V5B6 (Cmmm), (131) surface
functional: DFT-r2SCAN
surface energy σ: 3.2 J/m^2

(0001)-oriented CsRb2YNb2O8 surface (#164)
functional: DFT-r2SCAN
remark: may be polar
surface energy σ: 0.7 J/m^2

(211)-oriented InS surface (#225)
functional: r²SCAN+rVV10
remark: perhaps lowered by a distortion
surface energy σ: 0.1 J/m^2

(111)-oriented Tl2ZnSnO6 surface (#73)
functional: DFT-r2SCAN
surface energy σ: 0.8 J/m^2

(103)-oriented NbW9 surface (#10)
functional: DFT-r2SCAN
surface energy σ: 3.4 J/m^2

(10-10)-oriented Zn2Cr7Se3S6 surface (#162)
functional: DFT-r2SCAN
surface energy σ: 0.8 J/m^2

Mg3PN (Pm-3m), (310) surface
functional: DFT-r2SCAN
surface energy σ: 1.3 J/m^2

Ti8Ga4N (Pmmm), (001) surface
functional: DFT-r2SCAN
surface energy σ: 1.4 J/m^2

(11-21)-oriented Hf6NiAlSb surface (#174), without spin polarization
functional: DFT-r2SCAN
surface energy σ: 1.9 J/m^2

(131)-oriented PdInSn surface (#69)
functional: DFT-r2SCAN
surface energy σ: 0.7 J/m^2

(110)-oriented ScRh4Si2 surface (#62)
functional: DFT-r2SCAN
surface energy σ: 2.1 J/m^2

(110)-oriented Ca3MgHf3ZrO12 surface (#76)
functional: DFT-r2SCAN
surface energy σ: 1.4 J/m^2

(001)-oriented Er2Ta3Ir15 surface (#123)
functional: DFT-r2SCAN
surface energy σ: 2.6 J/m^2

(100)-oriented Y4RuAs3 surface (#221)
functional: DFT-r2SCAN
surface energy σ: 0.7 J/m^2

Ti2GaN (P63/mmc), (20-21) surface
functional: DFT-r2SCAN
surface energy σ: 1.9 J/m^2

V3P (I-4), (310) surface
functional: DFT-r2SCAN
surface energy σ: 2.5 J/m^2

Ta5Ga2N (I4/mmm), (217) surface
functional: DFT-r2SCAN
surface energy σ: 2.0 J/m^2

(116)-oriented Hf2SiB surface (#109)
functional: DFT-r2SCAN
surface energy σ: 2.4 J/m^2

(111)-oriented TiNi6Si surface (#225), without spin polarization
functional: DFT-r2SCAN
surface energy σ: 2.2 J/m^2

Pa2HfSiN2 (P63/mmc), (10-12) surface
functional: DFT-r2SCAN
surface energy σ: 1.6 J/m^2

(114)-oriented Ir4Be3Si surface (#139)
functional: DFT-r2SCAN
surface energy σ: 2.7 J/m^2

SiO2 (Fd-3m), (110) surface
functional: DFT-r2SCAN
surface energy σ: 2.0 J/m^2
lab value: SiO2 (phase not stated): mean surface energy = 0.307 J/m² (silica)

T2-Ta5SiB2 (I4/mcm), (103) surface
functional: DFT-r2SCAN
surface energy σ: 3.3 J/m^2

Y3CoNi2Al3 (P-62m), (21-31) surface, no spin
functional: DFT-PBEsol
surface energy σ: 1.6 J/m^2